Computed values

the reaction Ti(CH3CH(CH3)O)4(NH2)* → Ti(CH3CH(CH3)O)4* + NH2* on N/Ti-terminated TiN(100) by rev-vdW-DF2 (remark: this method puts whole depositions too far uphill) -> ΔE$_{r}$ (each adsorbed species calculated separately) 0.42 eV